## monoclinic Li4H3O3I (#11)
MACE-MPA-0 (machine-learned potential) results
formation energy: -1.65 eV per atom

## NaCl-type stannous selenide
DFT-PBEsol results
longitudinal speed of sound in a polycrystal: 3.902 km/s
transverse speed of sound in a polycrystal: 2.181 km/s
elastic Debye temperature: 242.9 K
experiment: SnSe (Pnma): transverse speed of sound 1.25 km/s (ultrasonic pulse echo), Debye temperature 141 K (from elastic constants, ultrasonic pulse echo); SnSe (α, Pnma): longitudinal speed of sound 2717 m/s

## trigonal W3MoS3Se5 (#156), uniaxial strain ε = -2% along [11-20]
HSE06@PBE results
calculated band gap: 0.84 eV

## RbKCl2 (P4/mmm), +1% uniaxial strain along [100]
GW (G₀W₀@PBE) results
calculated band gap: 7.65 eV

## CdNiTiTe4, atomically thin sheet
DFT-PBEsol results
magnetic moment: 0.00 μB per atom

## In3P2As (Cm), -3% biaxial strain in the (001) plane, other dimensions held
DFT-PBE results
calculated band gap: 0.37 eV

## HfC2 (P6/mmm)
DFT (LDA) results
calculated band gap: 0.00 eV

## orthorhombic CrTi2HfN4 (#47)
MACE-MPA-0 (machine-learned potential) results
remark: without LO-TO splitting
highest zone-center phonon: 498 cm⁻¹